{"formula": "Fe6InGaB", "sg": "P-6", "xc": "HISS", "remark": "doubtful: it includes the strain energy of another functional's geometry", "energy of mixing from Fe6Ga2B and Fe6In2B in the P-62m structure [meV/atom]": 18.90}